{"compound": "a-In–Ga–Zn–O with cation ratio In:Ga:Zn = 2:1:3", "system": "O atom (bonded to 3 In and 1 Zn at 2.02 to 2.24 Å), defect-free quenched configuration #4", "method": "DFT (r2SCAN)", "remark": "such values missed their lab check; a learned potential made the glass", "nuclear quadrupole coupling constant C_Q of ¹⁷O [MHz]": 2.18, "quadrupolar asymmetry parameter ηQ": 0.64}
{"compound": "amorphous In-Ga-Zn oxide (In:Ga:Zn = 5:1:3)", "system": "O atom (bonded to 4 In and 1 Zn at 2.14 to 2.57 Å), defect-free, quenched sample 6", "method": "HSE06 on r2SCAN geometries", "remark": "such values missed their lab check; a learned potential made the glass", "nuclear quadrupole coupling constant C_Q of ¹⁷O [MHz]": -2.47}
{"compound": "amorphous InGaO_x (In/Ga = 1/2)", "system": "O atom (bonded to 1 In and 2 Ga; 3.44 Å from the defect) at an O vacancy (charge 0; the missing O was bonded to 3 In and 1 Ga; nearest metals Ga at 1.8 Å, In at 2.0 Å, In at 2.0 Å, In at 2.8 Å and In at 3.6 Å)", "method": "DFT (r2SCAN)", "remark": "such values missed their lab check; a learned potential made the glass", "nuclear quadrupole coupling constant C_Q of ¹⁷O [MHz]": 4.40, "quadrupolar asymmetry parameter ηQ": 0.46}
{"compound": "a-In–Ga–Zn–O with cation ratio In:Ga:Zn = 1:3:2", "system": "O atom (bonded to 2 Ga and 1 Zn at 1.85 to 1.92 Å), defect-free quenched configuration #8", "method": "HSE06 on r2SCAN geometries", "remark": "such values missed their lab check; a learned potential made the glass", "nuclear quadrupole coupling constant C_Q of ¹⁷O [MHz]": 5.98}
{"compound": "a-In–Ga–Zn–O with cation ratio In:Ga:Zn = 1:4:1", "system": "O atom (bonded to 1 In and 3 Ga at 1.95 to 2.30 Å), defect-free quenched configuration #5", "method": "DFT (r2SCAN)", "remark": "such values missed their lab check; a learned potential made the glass", "nuclear quadrupole coupling constant C_Q of ¹⁷O [MHz]": 2.11, "quadrupolar asymmetry parameter ηQ": 0.50}
{"compound": "a-In–Ga–Zn–O with cation ratio In:Ga:Zn = 4:1:1", "system": "O atom (bonded to 1 In and 2 Ga; 3.24 Å from the defect) at an O vacancy holding one H (charge -1; as H on metal; the missing O was bonded to 2 In, 1 Ga and 1 Zn; nearest metals In at 1.7 Å, Ga at 1.8 Å, Zn at 2.3 Å, In at 2.5 Å and Zn at 3.8 Å)", "method": "HSE06 on r2SCAN geometries", "remark": "such values missed their lab check; a learned potential made the glass; metals trap two of the electrons, and in HSE06 such forms are almost never as stable as charge +1", "nuclear quadrupole coupling constant C_Q of ¹⁷O [MHz]": 5.75}
{"compound": "amorphous InZnO_x (In/Zn = 5/1)", "system": "O atom (bonded to 2 In and 1 Zn; 3.07 Å from the defect) at an O vacancy (charge 0; the missing O was bonded to 3 In; nearest metals In at 1.6 Å, In at 1.9 Å, In at 2.1 Å, In at 3.6 Å and In at 3.6 Å)", "method": "HSE06 on r2SCAN geometries", "remark": "such values missed their lab check; a learned potential made the glass", "nuclear quadrupole coupling constant C_Q of ¹⁷O [MHz]": 2.45}
{"compound": "amorphous InGaO_x (In/Ga = 3/1)", "system": "O atom (bonded to 2 In and 1 Ga; to 3 In and 1 Ga without the defect; 3.56 Å from the defect) at an O vacancy holding two H (charge +2; as one H on metal and a hydroxyl; the missing O was bonded to 4 In; nearest metals In at 2.2 Å, In at 2.2 Å, In at 2.2 Å, In at 2.7 Å and In at 3.8 Å)", "method": "LAK on r2SCAN geometries", "remark": "such values missed their lab check; a learned potential made the glass", "nuclear quadrupole coupling constant C_Q of ¹⁷O [MHz]": 2.70}
{"compound": "amorphous InGaO_x (In/Ga = 1/5)", "system": "O atom (bonded to 3 Ga at 1.84 to 1.90 Å), defect-free quenched configuration #6", "method": "HSE06 on r2SCAN geometries", "remark": "such values missed their lab check; a learned potential made the glass", "nuclear quadrupole coupling constant C_Q of ¹⁷O [MHz]": 6.17}
{"compound": "amorphous In-Ga-Zn oxide (In:Ga:Zn = 10:1:1)", "system": "O atom (bonded to 2 In and 1 Ga; 3.52 Å from the defect) at interstitial H (charge -1; as a hydroxyl; nearest metals In at 2.5 Å, In at 2.7 Å, In at 2.8 Å, Ga at 2.8 Å and Ga at 2.9 Å)", "method": "HSE06 on r2SCAN geometries", "remark": "such values missed their lab check; a learned potential made the glass; it may ionize in a larger cell; metals trap two of the electrons, and in HSE06 such forms are almost never as stable as charge +1", "nuclear quadrupole coupling constant C_Q of ¹⁷O [MHz]": 5.19}
{"compound": "a-In–Ga–Zn–O with cation ratio In:Ga:Zn = 2:3:1", "system": "O atom (neighbours Ga at 1.86 Å (which has 5 O), Ga at 1.92 Å (3 O), In at 2.21 Å (6 O); 2.36 Å from the defect) at an O vacancy with one H 2.9 Å away (charge -1; as H on metal; the missing O was bonded to 1 In and 2 Ga; the metals nearest to the vacant site are Ga at 1.4 Å, Ga at 1.6 Å, In at 2.2 Å, Ga at 2.8 Å and Ga at 3.5 Å)", "method": "HSE06 on r2SCAN geometries", "remark": "such values missed their lab check; a learned potential made the glass; metals trap two of the electrons, and in HSE06 such forms are almost never as stable as charge +1", "nuclear quadrupole coupling constant C_Q of ¹⁷O [MHz]": 7.12, "quadrupolar asymmetry parameter ηQ": 0.33}
{"compound": "amorphous InGaZnO4", "system": "O atom (bonded to 1 Ga and 3 Zn; 2.78 Å from the defect) at an O vacancy with one H 3.4 Å away (charge -1; as H on metal; the missing O was bonded to 3 In and 1 Ga; the metals nearest to the vacant site are Ga at 1.5 Å, Zn at 1.9 Å, Ga at 2.2 Å, Zn at 3.2 Å and Ga at 3.3 Å)", "method": "LAK on r2SCAN geometries", "remark": "such values missed their lab check; a learned potential made the glass; metals trap two of the electrons, and in HSE06 such forms are almost never as stable as charge +1", "nuclear quadrupole coupling constant C_Q of ¹⁷O [MHz]": -3.17}
{"compound": "amorphous InGaO_x (In/Ga = 2/1)", "system": "O atom (bonded to 3 In at 2.08 to 2.24 Å), defect-free quenched configuration #4", "method": "HSE06 on r2SCAN geometries", "remark": "such values missed their lab check; a learned potential made the glass", "nuclear quadrupole coupling constant C_Q of ¹⁷O [MHz]": 6.13}
{"compound": "amorphous GaZnO_x (Ga/Zn = 5/1)", "system": "O atom (bonded to 2 Ga and 1 Zn; 3.95 Å from the defect) at interstitial H (charge -1; as H on metal; nearest metals Ga at 1.6 Å, Ga at 2.7 Å, Ga at 3.2 Å, Ga at 3.2 Å and Zn at 3.4 Å)", "method": "DFT (r2SCAN)", "remark": "such values missed their lab check; a learned potential made the glass; usually not the lowest form at this charge; includes a lasting rearrangement of the glass", "nuclear quadrupole coupling constant C_Q of ¹⁷O [MHz]": 5.55, "quadrupolar asymmetry parameter ηQ": 0.36}
{"compound": "amorphous Ga-Zn oxide (Ga:Zn = 2:1)", "system": "O atom (bonded to 3 Ga; 3.72 Å from the defect) at interstitial H (charge -1; as a hydroxyl; nearest metals Ga at 2.5 Å, Zn at 2.5 Å, Ga at 2.5 Å, Ga at 2.7 Å and Ga at 2.8 Å)", "method": "LAK on r2SCAN geometries", "remark": "such values missed their lab check; a learned potential made the glass; metals trap two of the electrons", "nuclear quadrupole coupling constant C_Q of ¹⁷O [MHz]": 5.73}
{"compound": "non-crystalline Ga₂O₃", "system": "O atom (bonded to 3 Ga; 3.69 Å from the defect) at interstitial H (charge +1; as a hydroxyl; nearest metals Ga at 2.4 Å, Ga at 2.5 Å, Ga at 2.5 Å, Ga at 2.6 Å and Ga at 3.0 Å)", "method": "DFT (r2SCAN)", "remark": "such values missed their lab check; a learned potential made the glass", "nuclear quadrupole coupling constant C_Q of ¹⁷O [MHz]": 5.88, "quadrupolar asymmetry parameter ηQ": 0.08}
{"compound": "non-crystalline In₂O₃", "system": "O atom (bonded to 4 In; 2.71 Å from the defect) at an O vacancy holding one H (charge +1; as H on metal; the missing O was bonded to 4 In; nearest metals In at 2.3 Å, In at 2.4 Å, In at 2.5 Å, In at 2.5 Å and In at 3.0 Å)", "method": "DFT (r2SCAN)", "remark": "such values missed their lab check; a learned potential made the glass", "nuclear quadrupole coupling constant C_Q of ¹⁷O [MHz]": 4.14, "quadrupolar asymmetry parameter ηQ": 0.17}
{"compound": "amorphous InZnO_x (In/Zn = 1/1)", "system": "O atom (bonded to 3 In and 2 Zn; 2.92 Å from the defect) at interstitial H (charge -1; as a hydroxyl; nearest metals Zn at 2.3 Å, Zn at 2.5 Å, In at 2.8 Å, Zn at 3.3 Å and In at 3.3 Å)", "method": "LAK on r2SCAN geometries", "remark": "such values missed their lab check; a learned potential made the glass; it may ionize in a larger cell; metals trap two of the electrons, and in HSE06 such forms are almost never as stable as charge +1", "nuclear quadrupole coupling constant C_Q of ¹⁷O [MHz]": 0.88}
{"compound": "a-In–Ga–Zn–O with cation ratio In:Ga:Zn = 3:2:1", "system": "O atom (bonded to 2 In, 1 Ga and 1 Zn; 3.36 Å from the defect) at interstitial H (charge +1; as a hydroxyl; nearest metals Ga at 2.4 Å, Zn at 2.4 Å, Zn at 2.6 Å, In at 2.6 Å and In at 2.7 Å)", "method": "HSE06 on r2SCAN geometries", "remark": "such values missed their lab check; a learned potential made the glass; the sign means little, as η is near 1", "nuclear quadrupole coupling constant C_Q of ¹⁷O [MHz]": 3.41}
{"compound": "a-In–Ga–Zn–O with cation ratio In:Ga:Zn = 5:1:6", "system": "O atom (bonded to 2 In and 2 Zn; 3.01 Å from the defect) at an O vacancy with one H 2.7 Å away (charge -1; as H on metal; the missing O was bonded to 1 In and 3 Zn; the metals nearest to the vacant site are Zn at 1.6 Å, Zn at 1.8 Å, In at 2.0 Å, Zn at 2.2 Å and Zn at 3.1 Å)", "method": "LAK on r2SCAN geometries", "remark": "such values missed their lab check; a learned potential made the glass; it may ionize in a larger cell; metals trap two of the electrons, and in HSE06 such forms are almost never as stable as charge +1", "nuclear quadrupole coupling constant C_Q of ¹⁷O [MHz]": 1.93}
{"compound": "amorphous GaZnO_x (Ga/Zn = 1/5)", "system": "O atom (bonded to 1 Ga and 3 Zn at 1.82 to 2.10 Å), defect-free quenched configuration #5", "method": "HSE06 on r2SCAN geometries", "remark": "such values missed their lab check; a learned potential made the glass", "nuclear quadrupole coupling constant C_Q of ¹⁷O [MHz]": 3.80}
{"compound": "amorphous In-Zn oxide (In:Zn = 1:5)", "system": "O atom (bonded to 2 In and 2 Zn; 2.68 Å from the defect) at an O vacancy holding two H (charge 0; as two H on metals; the missing O was bonded to 2 In and 2 Zn; nearest metals Zn at 1.9 Å, In at 2.2 Å, In at 2.5 Å, Zn at 2.7 Å and Zn at 3.6 Å)", "method": "DFT (r2SCAN)", "remark": "such values missed their lab check; a learned potential made the glass", "nuclear quadrupole coupling constant C_Q of ¹⁷O [MHz]": 3.30, "quadrupolar asymmetry parameter ηQ": 0.15}
{"compound": "a-In–Ga–Zn–O with cation ratio In:Ga:Zn = 1:2:1", "system": "O atom (bonded to 1 In, 1 Ga and 1 Zn; 3.68 Å from the defect) at an O vacancy holding two H (charge 0; as two H on metals; the missing O was bonded to 2 Ga and 1 Zn; nearest metals Ga at 1.7 Å, Zn at 2.6 Å, Ga at 2.6 Å, Ga at 3.1 Å and Ga at 3.1 Å)", "method": "HSE06 on r2SCAN geometries", "remark": "such values missed their lab check; a learned potential made the glass; includes a lasting rearrangement of the glass", "nuclear quadrupole coupling constant C_Q of ¹⁷O [MHz]": 6.47}
{"compound": "amorphous GaZnO_x (Ga/Zn = 1/2)", "system": "O atom (bonded to 4 Zn; 3.36 Å from the defect) at interstitial H (charge -1; as a hydroxyl; nearest metals Zn at 2.2 Å, Zn at 2.4 Å, Zn at 2.4 Å, Zn at 2.4 Å and Zn at 2.7 Å)", "method": "DFT (r2SCAN)", "remark": "such values missed their lab check; a learned potential made the glass; metals trap two of the electrons, and in HSE06 such forms are almost never as stable as charge +1; includes a lasting rearrangement of the glass", "nuclear quadrupole coupling constant C_Q of ¹⁷O [MHz]": -1.89, "quadrupolar asymmetry parameter ηQ": 0.49}
{"compound": "a-In–Ga–Zn–O with cation ratio In:Ga:Zn = 1:1:2", "system": "O atom (bonded to 1 In, 1 Ga and 2 Zn; to 1 In, 1 Ga and 1 Zn without the defect; 2.77 Å from the defect) at an O vacancy with one H 2.1 Å away (charge -1; as H on metal; the missing O was bonded to 2 Ga and 1 Zn; the metals nearest to the vacant site are Ga at 1.4 Å, Ga at 1.4 Å, Zn at 2.1 Å, In at 3.1 Å and Zn at 3.1 Å)", "method": "HSE06 on r2SCAN geometries", "remark": "such values missed their lab check; a learned potential made the glass; metals trap two of the electrons, and in HSE06 such forms are almost never as stable as charge +1", "nuclear quadrupole coupling constant C_Q of ¹⁷O [MHz]": 2.61}
{"compound": "amorphous GaZnO_x (Ga/Zn = 1/1)", "system": "O atom (neighbours Ga at 1.84 Å (which has 4 O), Ga at 1.92 Å (4 O), Zn at 1.98 Å (3 O); 2.45 Å from the defect) at an O vacancy holding one H (charge +1; as H on metal; the missing O was bonded to 1 Ga and 3 Zn; nearest metals Zn at 1.9 Å, Zn at 1.9 Å, Ga at 2.0 Å, Zn at 2.4 Å and Zn at 3.7 Å)", "method": "LAK on r2SCAN geometries", "remark": "such values missed their lab check; a learned potential made the glass", "nuclear quadrupole coupling constant C_Q of ¹⁷O [MHz]": 4.77, "quadrupolar asymmetry parameter ηQ": 0.87}
{"compound": "amorphous In-Zn oxide (In:Zn = 1:2)", "system": "O atom (bonded to 1 In and 2 Zn; 2.61 Å from the defect) at interstitial H (charge -1; as H on metal; nearest metals Zn at 1.6 Å, In at 2.2 Å, Zn at 2.4 Å, Zn at 3.1 Å and In at 3.3 Å)", "method": "LAK on r2SCAN geometries", "remark": "such values missed their lab check; a learned potential made the glass; usually not the lowest form at this charge", "nuclear quadrupole coupling constant C_Q of ¹⁷O [MHz]": 3.58}
{"compound": "a-In–Ga–Zn–O with cation ratio In:Ga:Zn = 3:1:1", "system": "O atom (bonded to 1 In, 1 Ga and 2 Zn; 3.97 Å from the defect) at an O vacancy holding one H (charge -1; as H on metal; the missing O was bonded to 2 In, 1 Ga and 1 Zn; nearest metals Zn at 2.0 Å, Ga at 2.1 Å, In at 2.3 Å, In at 2.5 Å and In at 3.2 Å)", "method": "HSE06 on r2SCAN geometries", "remark": "such values missed their lab check; a learned potential made the glass; it may ionize in a larger cell; metals trap two of the electrons, and in HSE06 such forms are almost never as stable as charge +1", "nuclear quadrupole coupling constant C_Q of ¹⁷O [MHz]": 2.99}
{"compound": "amorphous InZnO_x (In/Zn = 2/1)", "system": "O atom (bonded to 3 In and 1 Zn at 2.10 to 2.19 Å), defect-free quenched configuration #3", "method": "HSE06 on r2SCAN geometries", "remark": "such values missed their lab check; a learned potential made the glass", "nuclear quadrupole coupling constant C_Q of ¹⁷O [MHz]": 3.58}
{"compound": "amorphous InGaO_x (In/Ga = 1/1)", "system": "O atom (bonded to 4 In; 3.01 Å from the defect) at an O vacancy holding two H (charge +2; as one H on metal and a hydroxyl; the missing O was bonded to 2 In and 1 Ga; nearest metals Ga at 1.8 Å, In at 2.3 Å, In at 2.9 Å, In at 3.7 Å and Ga at 3.7 Å)", "method": "LAK on r2SCAN geometries", "remark": "such values missed their lab check; a learned potential made the glass", "nuclear quadrupole coupling constant C_Q of ¹⁷O [MHz]": -1.94}
{"compound": "a-In–Ga–Zn–O with cation ratio In:Ga:Zn = 2:1:2", "system": "O atom (bonded to 2 In and 1 Zn; 2.97 Å from the defect) at an O vacancy holding one H (charge +1; as H on metal; the missing O was bonded to 2 In and 1 Zn; nearest metals In at 2.0 Å, Zn at 2.1 Å, In at 2.1 Å, Zn at 2.9 Å and Ga at 3.6 Å)", "method": "DFT (r2SCAN)", "remark": "such values missed their lab check; a learned potential made the glass", "nuclear quadrupole coupling constant C_Q of ¹⁷O [MHz]": 5.07, "quadrupolar asymmetry parameter ηQ": 0.32}